DFT (r2SCAN) run on Sr3Ga3TaSi2O14 [P321, trigonal] finished: crystallographic density Dx = 5.10 g/cc, formation energy with respect to competing phases = -20 meV per atom, cohesive energy (E_coh) = 5.98 eV per atom; vs experiment: density 5.12 g/cm³ (langasite type, single crystal, 298 K)
DFT (r2SCAN) run on NiRh3O6 [P2/m] finished: crystallographic density Dx = 7.21 g/cc, formation energy with respect to competing phases = 62 meV per atom, cohesive energy (E_coh) = 4.71 eV per atom, electronic density of states at the Fermi level N(EF) = 0.33 per eV per atom
DFT (r2SCAN) run on K2LiVO4 [C2/m, monoclinic] finished: crystallographic density Dx = 2.76 g/cc, formation energy with respect to competing phases = -13 meV per atom, cohesive energy (E_coh) = 4.86 eV per atom
DFT (LDA) run on ε-FeSi finished: crystallographic density Dx = 6.69 g/cc, formation energy with respect to competing phases = -89 meV per atom; vs experiment: density 6.1 g/cm³ (300 K)
DFT (r2SCAN) run on Ta6GaC4 [Cmcm, orthorhombic] finished: crystallographic density Dx = 14.24 g/cc, formation energy with respect to competing phases = 42 meV per atom, cohesive energy (E_coh) = 8.00 eV per atom, electronic density of states at the Fermi level N(EF) = 0.34 per eV per atom
DFT (r2SCAN) run on SrIn5O8 [F-43m, cubic] finished: crystallographic density Dx = 6.37 g/cc, formation energy with respect to competing phases = 82 meV per atom, cohesive energy (E_coh) = 4.53 eV per atom, electronic density of states at the Fermi level N(EF) = 0.10 per eV per atom
r2SCAN+rVV10 run on Pd4Au3Ga [I4/mmm, tetragonal] finished: crystallographic density Dx = 14.52 g/cc, formation energy with respect to competing phases = 14 meV per atom, cohesive energy (E_coh) = 4.33 eV per atom, electronic density of states at the Fermi level N(EF) = 0.16 per eV per atom
DFT (r2SCAN) run on Hf2Ni3P3 [Pnma, orthorhombic] finished: crystallographic density Dx = 9.53 g/cc, formation energy with respect to competing phases = -42 meV per atom, cohesive energy (E_coh) = 5.67 eV per atom, electronic density of states at the Fermi level N(EF) = 0.43 per eV per atom
rev-vdW-DF2 run on TlSrCl3 [Cmcm, orthorhombic] finished: crystallographic density Dx = 4.30 g/cc, formation energy with respect to competing phases = 32 meV per atom
r2SCAN+U run on LiCoPO4 [Cc, monoclinic] finished: crystallographic density Dx = 3.18 g/cc, formation energy with respect to competing phases = 6 meV per atom
DFT (r2SCAN) run on Li2Ni2N [P4/mmm, tetragonal] finished: crystallographic density Dx = 4.54 g/cc, formation energy with respect to competing phases = 55 meV per atom, cohesive energy (E_coh) = 3.72 eV per atom, electronic density of states at the Fermi level N(EF) = 0.39 per eV per atom
r2SCAN+rVV10 run on rock-salt MgS [Fm-3m] finished: crystallographic density Dx = 2.69 g/cc, formation energy with respect to competing phases = -847 meV per atom, cohesive energy (E_coh) = 4.14 eV per atom; vs experiment: density 2.68 g/cm³ (cubic, theoretical density), cohesive energy 739 kJ/mol, or 3.83 eV per atom (heats of formation)
DFT (r2SCAN) run on ScAlGe [Cmcm, orthorhombic] finished: crystallographic density Dx = 4.48 g/cc, formation energy with respect to competing phases = -24 meV per atom, cohesive energy (E_coh) = 4.47 eV per atom, electronic density of states at the Fermi level N(EF) = 0.31 per eV per atom
DFT (r2SCAN) run on Li8Mg [R-3, rhombohedral] finished: crystallographic density Dx = 0.71 g/cc, formation energy with respect to competing phases = 3 meV per atom, cohesive energy (E_coh) = 1.60 eV per atom, electronic density of states at the Fermi level N(EF) = 0.50 per eV per atom
DFT (r2SCAN) run on LiPd3In4 [R-3m] finished: crystallographic density Dx = 9.28 g/cc, formation energy with respect to competing phases = 29 meV per atom, cohesive energy (E_coh) = 3.47 eV per atom, electronic density of states at the Fermi level N(EF) = 0.30 per eV per atom
DFT (r2SCAN) run on KAgZrTe3 [Cmcm] finished: crystallographic density Dx = 5.54 g/cc, formation energy with respect to competing phases = 39 meV per atom, cohesive energy (E_coh) = 3.63 eV per atom
DFT (r2SCAN) run on LiFeP [P4/nmm] finished: crystallographic density Dx = 3.71 g/cc, formation energy with respect to competing phases = -38 meV per atom, cohesive energy (E_coh) = 3.81 eV per atom, electronic density of states at the Fermi level N(EF) = 0.11 per eV per atom
DFT (r2SCAN) run on LaIn4 [Cmmm, orthorhombic] finished: crystallographic density Dx = 7.37 g/cc, formation energy with respect to competing phases = 23 meV per atom, cohesive energy (E_coh) = 3.17 eV per atom, electronic density of states at the Fermi level N(EF) = 0.41 per eV per atom
DFT (r2SCAN) run on CoPd2Te2 [Ibam] finished: crystallographic density Dx = 9.54 g/cc, formation energy with respect to competing phases = 72 meV per atom, cohesive energy (E_coh) = 3.72 eV per atom, electronic density of states at the Fermi level N(EF) = 0.39 per eV per atom
DFT (r2SCAN) run on 1T-HfTe2 [P-3m1] finished: crystallographic density Dx = 7.38 g/cc, formation energy with respect to competing phases = -144 meV per atom, cohesive energy (E_coh) = 4.63 eV per atom, electronic density of states at the Fermi level N(EF) = 0.08 per eV per atom
DFT (r2SCAN) run on CsAu2Sn2 [C2/m, monoclinic] finished: crystallographic density Dx = 7.73 g/cc, formation energy with respect to competing phases = 6 meV per atom, cohesive energy (E_coh) = 3.10 eV per atom, electronic density of states at the Fermi level N(EF) = 0.27 per eV per atom
r2SCAN+rVV10 run on Pb2GeTeSe2 [P3m1, trigonal] finished: crystallographic density Dx = 7.53 g/cc, formation energy with respect to competing phases = 40 meV per atom, cohesive energy (E_coh) = 3.46 eV per atom
rev-vdW-DF2 run on HfTe4Cl6 [P-1, triclinic] finished: crystallographic density Dx = 4.46 g/cc, formation energy with respect to competing phases = 6 meV per atom
DFT (r2SCAN) run on Sr2MgGe2O7 melilite finished: crystallographic density Dx = 4.27 g/cc, formation energy with respect to competing phases = -10 meV per atom, cohesive energy (E_coh) = 5.36 eV per atom